At the r2SCAN+rVV10 level, the reaction O-InMe2* + O3 → O-InMe(OOOMe)* (oxidant's insertion; following O-H* + InMe3 → O-InMe2* + CH4; the grafted In is bonded to one O and one OH of the surface) on hydroxylated bixbyite In₂O₃(111) surface with a bridging OH density of 3.4 nm⁻² (1.78 nm² supercell) (remark: the saddle may be that of another motion) shows a transition-state interatomic distance of the In–O bond made in the reaction of 2.17 Å, a transition-state interatomic distance of the C–O bond made in the reaction of 2.65 Å, a d(In–C) at the TS (bond cleaved) of 2.98 Å and a lower bound on ν_imag at the transition state of 89 cm-1.